DFT results

| formula | case | functional | remark | Zr-91 spin-dipolar hyperfine constant A_dip (A∥ = A_iso + 2A_dip) [MHz] |
|---|---|---|---|---|
| monoclinic ZrO2 | carbon–tantalum defect pair (C_O–Ta_Zr), charge 0, spin 1/2, on the O site with 4 Zr at a mean 2.21 Å, about C1 symmetry, nucleus: Zr with 6 O at 2.04 to 2.31 Å and 1 C at 2.25 Å, 2.25 Å from the atom with the most spin | HSE06 | hardly checked against measurements for such a metal; this charge is never the stable one; the isotropic part lacks core polarization | -6.06 |